We ran r2SCAN on ZnNi4Co2 in C2/m, No. 12 and found that its average Bader volume of Co is 10.6 Å³, its average Bader volume of Ni is 11.1 Å³ and its average Bader volume of Zn is 10.7 Å³.
We ran r2SCAN+rVV10 on Cr2Tl2TeSe6 in C2/m, No. 12 and found that its average Bader volume of Tl is 30.6 Å³, its average Bader volume of Cr is 10.9 Å³, its average Bader volume of Te is 21.4 Å³ and its average Bader volume of Se is 29.7 Å³.
We ran r2SCAN+rVV10 on Au3Cs2Sb4 in Fmmm, No. 69 and found that its formation energy per atom is -0.3 eV atom⁻¹.
We ran r2SCAN on ScP5 in P21/m, No. 11 and found that its crystal binding energy relative to isolated atoms is 4.03 eV atom⁻¹ and its calculated density is 2.95 g/cm3.